First-principles data

When ZrTi₂Mn(110) (P4/mmm, No. 123) (4.2 Å thick film) is calculated with PBEsol, the calculated band gap is 0.00 eV.

When Sc₃NiGa₃Ge₂(101̄0) (P6̄2m, No. 189) (17.2 Å thick film) is calculated with LDA, the calculated band gap is 0.00 eV.

We ran HSE06 on Ba3NiS4 (R-3c) and found that its calculated band gap is 1.73 eV.

We ran HISS on Na₂ScO₆I(112̄0) (R3̄, No. 148) (11.0 Å thick film) and found that its calculated band gap is 3.08 eV.

Experimentally, bulk BaAg2GeS4 (tetragonal, I-42m) has a band gap of 2.02 eV. When BaAg₂GeS₄(010) (I222, No. 23) (10.3 Å thick film) is calculated with rSCAN, the calculated band gap is 1.60 eV.

When Sr₂Ca₆Ir(111) (Fm3̄m, No. 225) (19.5 Å thick film) is calculated with HSE06, the calculated band gap is 0.00 eV.

When SrCaZn₂Si₂ (P3̄m1, No. 164) is calculated with HSE06, the calculated band gap is 0.00 eV.

When Pb₄AsI₅ (C2/m, No. 12) is calculated with HISS+SOC, the calculated band gap is 0.75 eV.